DFT results

initially bare α-Al2O3(0001), then modified (added HCl: 0.7 per nm²), recoil ejection of Cl from the surface, kick along the outward normal to the Cl atom, which has 1 Cl-Al bond to the surface and is outermost, 1.37 nm² cell at 0 K; r²SCAN; pre-kick Cl-Al surface-attachment bond length: 2.12 Å; pre-kick Bader charge of the kicked Cl: -0.83 e; average QTAIM charge of the Al atoms directly bonded to it before the impulse: 2.46 e